DFT results

Crystal, Symmetry, Method, Result
Zr2Co2Sn, Cmmm, r2SCAN, "electrons per atom (filled shells, Sn 5p) 3.0; band centre from the Fermi level (filled shells, Sn 5p) -3.00 eV"
Ga3ZnZr2, Fmmm, r2SCAN, "electrons per atom (filled shells, Ga 4p) 2.5; band centre from the Fermi level (filled shells, Ga 4p) -3.70 eV"
Cu5La5O13, P4/m, r2SCAN, "electrons per atom (filled shells, La 5d) 1.2; band centre from the Fermi level (filled shells, La 5d) -3.95 eV; electrons per atom (filled shells, La 4f) 0.2; band centre from the Fermi level (filled shells, La 4f) -2.88 eV; electrons per atom (filled shells, Cu 3d) 9.2; band centre from the Fermi level (filled shells, Cu 3d) -3.10 eV"
K2ZrAs2O6, P-3m1, r2SCAN, "electrons per atom (filled shells, As 4p) 1.8; band centre from the valence band top (filled shells, As 4p) -3.79 eV; electrons per atom (filled shells, O 2p) 5.0; band centre from the valence band top (filled shells, O 2p) -2.76 eV"
C14H18N4O2, P-1, r2SCAN+rVV10, "electrons per atom (filled shells, C 2p) 2.8; band centre from the valence band top (filled shells, C 2p) -5.36 eV; electrons per atom (filled shells, H 1s) 0.7; band centre from the valence band top (filled shells, H 1s) -5.59 eV; electrons per atom (filled shells, O 2p) 4.4; band centre from the valence band top (filled shells, O 2p) -4.23 eV"
MnNi6Rh5, Immm, r2SCAN, "electrons per atom (filled shells, Mn 3d) 5.6; band centre from the Fermi level (filled shells, Mn 3d) -2.62 eV; electrons per atom (filled shells, Ni 3d) 8.7; band centre from the Fermi level (filled shells, Ni 3d) -2.28 eV; electrons per atom (filled shells, Rh 4d) 8.3; band centre from the Fermi level (filled shells, Rh 4d) -3.00 eV"
C6H16F6N2OTi, P-1, r2SCAN+rVV10, "electrons per atom (filled shells, C 2p) 3.0; band centre from the valence band top (filled shells, C 2p) -3.78 eV; electrons per atom (filled shells, O 2p) 5.0; band centre from the valence band top (filled shells, O 2p) -2.31 eV; electrons per atom (filled shells, F 2p) 5.6; band centre from the valence band top (filled shells, F 2p) -1.90 eV"
Y3MgZn2, P4/mmm, r2SCAN, "electrons per atom (filled shells, Y 4d) 2.5; band centre from the Fermi level (filled shells, Y 4d) -1.50 eV; electrons per atom (filled shells, Zn 3d) 9.9; band centre from the Fermi level (filled shells, Zn 3d) -7.18 eV"
Mg2La3SbO9, P2_1/c, r2SCAN, "electrons per atom (filled shells, Sb 5p) 1.0; band centre from the valence band top (filled shells, Sb 5p) -4.69 eV; electrons per atom (filled shells, O 2p) 5.0; band centre from the valence band top (filled shells, O 2p) -1.92 eV"
Gd3Y13O24, C2, r2SCAN, "electrons per atom (filled shells, Gd 5d) 1.2; band centre from the valence band top (filled shells, Gd 5d) -2.03 eV; electrons per atom (filled shells, Gd 4f) 7.1; band centre from the valence band top (filled shells, Gd 4f) -1.75 eV; electrons per atom (filled shells, Y 4d) 1.2; band centre from the valence band top (filled shells, Y 4d) -2.01 eV"
Al2SrGe2, I4/mmm, r2SCAN, "electrons per atom (filled shells, Al 3p) 1.9; band centre from the Fermi level (filled shells, Al 3p) -5.18 eV; electrons per atom (filled shells, Ge 4s) 1.5; band centre from the Fermi level (filled shells, Ge 4s) -8.27 eV; electrons per atom (filled shells, Ge 4p) 3.4; band centre from the Fermi level (filled shells, Ge 4p) -2.91 eV"
RbOH, Cmc21, r2SCAN, "electrons per atom (filled shells, Rb 4p) 6.0; band centre from the valence band top (filled shells, Rb 4p) -9.46 eV; electrons per atom (filled shells, O 2p) 5.2; band centre from the valence band top (filled shells, O 2p) -1.25 eV; electrons per atom (filled shells, H 1s) 0.3; band centre from the valence band top (filled shells, H 1s) -4.09 eV"
VCuGaAl, Pmmm, r2SCAN, "electrons per atom (filled shells, V 3d) 4.2; band centre from the Fermi level (filled shells, V 3d) -1.70 eV; electrons per atom (filled shells, Cu 3d) 9.7; band centre from the Fermi level (filled shells, Cu 3d) -3.67 eV; electrons per atom (filled shells, Ga 4s) 1.1; band centre from the Fermi level (filled shells, Ga 4s) -7.48 eV"
Zn2Ag3Ba, Cmcm, r2SCAN, "electrons per atom (filled shells, Ba 5p) 6.0; band centre from the Fermi level (filled shells, Ba 5p) -14.23 eV; electrons per atom (filled shells, Ag 4d) 9.9; band centre from the Fermi level (filled shells, Ag 4d) -5.12 eV; electrons per atom (filled shells, Zn 3d) 10; band centre from the Fermi level (filled shells, Zn 3d) -7.55 eV"
Al8NiZr2, P4/mmm, r2SCAN, "electrons per atom (filled shells, Zr 4d) 3.5; band centre from the Fermi level (filled shells, Zr 4d) -2.79 eV; electrons per atom (filled shells, Ni 3d) 8.9; band centre from the Fermi level (filled shells, Ni 3d) -3.08 eV; electrons per atom (filled shells, Al 3p) 2.1; band centre from the Fermi level (filled shells, Al 3p) -4.04 eV"
C4H6AgF6N2Sb, P2_1/c, r2SCAN+rVV10, "electrons per atom (filled shells, F 2p) 5.6; band centre from the valence band top (filled shells, F 2p) -4.30 eV"
Ag2Ga3Al6, R-3m, r2SCAN, "electrons per atom (filled shells, Ag 4d) 9.8; band centre from the Fermi level (filled shells, Ag 4d) -5.82 eV; electrons per atom (filled shells, Ga 4s) 1.2; band centre from the Fermi level (filled shells, Ga 4s) -5.61 eV; electrons per atom (filled shells, Ga 4p) 2.0; band centre from the Fermi level (filled shells, Ga 4p) -4.51 eV"
Zn2Pd4TiMg, P4/mmm, r2SCAN, "electrons per atom (filled shells, Ti 3d) 2.8; band centre from the Fermi level (filled shells, Ti 3d) -2.39 eV; electrons per atom (filled shells, Pd 4d) 9.5; band centre from the Fermi level (filled shells, Pd 4d) -3.57 eV; electrons per atom (filled shells, Zn 3d) 10; band centre from the Fermi level (filled shells, Zn 3d) -7.41 eV"
YK3As2O6, P-3m1, r2SCAN, "electrons per atom (filled shells, K 3p) 6.0; band centre from the valence band top (filled shells, K 3p) -12.53 eV; electrons per atom (filled shells, Y 4d) 1.3; band centre from the valence band top (filled shells, Y 4d) -3.15 eV; electrons per atom (filled shells, As 4s) 1.1; band centre from the valence band top (filled shells, As 4s) -7.19 eV"
YLaC, Pmmn, r2SCAN+rVV10, "electrons per atom (filled shells, La 5d) 2.1; band centre from the Fermi level (filled shells, La 5d) -1.52 eV; electrons per atom (filled shells, La 4f) 0.2; band centre from the Fermi level (filled shells, La 4f) -1.45 eV; electrons per atom (filled shells, Y 4d) 1.8; electrons per atom (filled shells, C 2p) 3.3"
Cd3Cu2Br8, C2/m, r2SCAN+rVV10, "electrons per atom (filled shells, Cu 3d) 9.8; band centre from the valence band top (filled shells, Cu 3d) -0.80 eV; electrons per atom (filled shells, Cd 4d) 10; band centre from the valence band top (filled shells, Cd 4d) -8.51 eV; electrons per atom (filled shells, Br 4p) 5.6; band centre from the valence band top (filled shells, Br 4p) -3.18 eV"
Ni5HfO10B2, Pnma, r2SCAN+U, "electrons per atom (filled shells, O 2p) 5.1; band centre from the valence band top (filled shells, O 2p) -3.63 eV"
CaTl2NaBr5, Cmc2_1, r2SCAN+rVV10, "electrons per atom (filled shells, Tl 6s) 2.0; band centre from the valence band top (filled shells, Tl 6s) -3.52 eV; electrons per atom (filled shells, Tl 6p) 0.8; electrons per atom (filled shells, Br 4p) 5.6; band centre from the valence band top (filled shells, Br 4p) -1.76 eV"
Sr3Mn2VO9, P2/c, r2SCAN+U, "electrons per atom (filled shells, Mn 3d) 4.8; band centre from the valence band top (filled shells, Mn 3d) -4.23 eV; electrons per atom (filled shells, V 3d) 2.9; band centre from the valence band top (filled shells, V 3d) -4.82 eV; electrons per atom (filled shells, O 2p) 5.1; band centre from the valence band top (filled shells, O 2p) -3.20 eV"